With harmonic transition-state theory on r2SCAN+rVV10//rev-vdW-DF2, we obtain for *SiHI → *SiI + *H on Mo3Si(110) (Si-terminated) (remark: the same calculation in rev-vdW-DF2 missed its lab check on barriers) a log₁₀ of the forward rate constant kf (s⁻¹) at 200 °C of 11.1, a log₁₀ of the forward rate constant kf (s⁻¹) at 300 °C of 11.4 and a log₁₀ of the forward rate constant kf (s⁻¹) at 400 °C of 11.7.
Calculations on the reaction O2* → 2 O* on Rh(111) precovered with 3.0 CH2CHCH2 per nm² (1.01 nm² cell) with harmonic transition-state theory on RPBE//rev-vdW-DF2 yield a log₁₀ of the forward rate constant kf (s⁻¹) at 200 °C of 12.3, a log₁₀ of the forward rate constant kf (s⁻¹) at 300 °C of 12.5, a log₁₀ of the forward rate constant kf (s⁻¹) at 400 °C of 12.5 and a log₁₀(k_−1/s⁻¹), reverse step, per site with θ = 1 for each reacting adsorbate, T = 300 °C of -7.8.
With harmonic transition-state theory on optB88-vdW//rev-vdW-DF2, we obtain for CH2NC(a) → CHNC(a) + H(a) on the Ir(111) facet (remark: the same calculation in rev-vdW-DF2 missed its lab check on barriers) a log₁₀ of the forward rate constant kf (s⁻¹) at 200 °C of 1.8, a log₁₀ of the forward rate constant kf (s⁻¹) at 300 °C of 3.5, a log₁₀ of the forward rate constant kf (s⁻¹) at 400 °C of 4.8 and a log₁₀(k_−1/s⁻¹), reverse step, per site with θ = 1 for each reacting adsorbate, T = 300 °C of 5.5.
With harmonic transition-state theory on rev-vdW-DF2, we obtain for NBN(a) → BN(a) + N(a) on the Ru(0001) facet (remark: this method missed its lab check on barriers) a log₁₀ of the forward rate constant kf (s⁻¹) at 200 °C of 0.4, a log₁₀ of the forward rate constant kf (s⁻¹) at 300 °C of 2.6, a log₁₀ of the forward rate constant kf (s⁻¹) at 400 °C of 4.2 and a log₁₀(k_−1/s⁻¹), reverse step, per site with θ = 1 for each reacting adsorbate, T = 300 °C of -0.8.
Calculations on the reaction SiHF3* → SiHF2* + F* on Mo(111) with harmonic transition-state theory on RPBE//rev-vdW-DF2 (remark: it probably has a faster way to split; the saddle is mainly another motion than the bond's breaking; the reactant is unbound in this method, so this means little) yield a log₁₀ of the forward rate constant kf (s⁻¹) at 200 °C of 9.2, a log₁₀ of the forward rate constant kf (s⁻¹) at 300 °C of 9.8 and a log₁₀ of the forward rate constant kf (s⁻¹) at 400 °C of 10.2.
Calculations on the elementary step SiFI2* → SiFI* + I* at the Ni/Si-terminated (111) surface of NiSi with harmonic transition-state theory on r2SCAN+rVV10//rev-vdW-DF2 (remark: the same calculation in rev-vdW-DF2 missed its lab check on barriers) yield a log₁₀ of the forward rate constant kf (s⁻¹) at 200 °C of 11.8, a log₁₀ of the forward rate constant kf (s⁻¹) at 300 °C of 12.0 and a log₁₀ of the forward rate constant kf (s⁻¹) at 400 °C of 12.1.